r2SCAN+rVV10 run on OH-terminated amorphous SiO₂ (4.1 OH nm⁻²), reaction [C10H22Si]H* + RuO4 → [C10H22Si]ORuO2(OH)* at a full inhibitor layer of (dimethylamino)dimethyl(octyl)silane (bound by SiMe2(nOct)(NMe2) + H* → SiC10H23* + C2H7N; 2.8 per nm²), 1.45 nm² cell (remark: one patch of a glass that a learned potential made; the reference layer relaxed to a lower form; the slab has a lower form) finished: reacting H-O distance at the transition state = 1.17 Å, reacting C-O distance at the transition state = 2.53 Å, reacting C-H distance at the transition state = 1.41 Å
r2SCAN+rVV10 run on bare W(110), reaction [C6H5N]H* + HfCp(OMe)3 → [C6H5N]Hf(C5H5)(OMe)2* + MeOH (HfCp(OMe)3 = (cyclopentadienyl)trimethoxohafnium) at a full inhibitor layer of aniline (bound by aniline → C6H6N* + ½ H2; 2.7 per nm²), 1.48 nm² cell finished: reacting H-O distance at the transition state = 1.13 Å, reacting Hf-N distance at the transition state = 2.33 Å, reacting N-H distance at the transition state = 1.40 Å, reacting Hf-O distance at the transition state = 2.23 Å